Computed values

crystal; space group; system; method; result
WPI; -; two-dimensional crystal, in-plane strain: -1.5%, biaxial; DFT (r2SCAN); "strain-induced change in total energy 5.538 meV per atom; average in-plane stress (tensile positive) -1.768 N/m"
ordered Ge1.5Si1.5N4; Cc; +0.75% biaxial strain parallel to (001); MACE-MPA-0 (machine-learned potential); "strain-induced change in total energy 1.500 meV per atom; mean in-plane normal stress in the tension-positive convention 2.718 GPa"